Calculated properties

Calculations on Hf$_{3}$Nb$_{2}$C$_{5}$ [#166] with optB88-vdW yield a density of states within about 0.2 eV of the Fermi level of 0.297 states/eV per atom.
With DFT-PBEsol, we obtain for LiZnAuSn [F-43m] (on the lattice of LiScAuSn) a density of states within about 0.2 eV of the Fermi level of 0.263 states/eV per atom and a mean Fermi velocity of 10.27 10⁵ m/s.
Calculations on Cu2GeHfO4 [P-3m1] with DFT (r2SCAN) yield a density of states within about 0.2 eV of the Fermi level of 0.260 states/eV per atom.
With DFT (LDA), we obtain for TaWS$_{4}$ [#187] (+0.5% biaxial strain parallel to (0001)) a density of states within about 0.2 eV of the Fermi level of 0.392 states/eV per atom.